When the (111) face of cubic NaAuSn₂Cl₆ (sodium gold tin chloride) (space group Pa3̄) is calculated with r²SCAN (remark: perhaps lowered by a distortion), the E_surf is 0.18 J/m^2. We ran r2SCAN+rVV10 on the (010) surface of Se2S (space group C2) (remark: may be polar) and found that its E_surf is 0.22 J/m^2.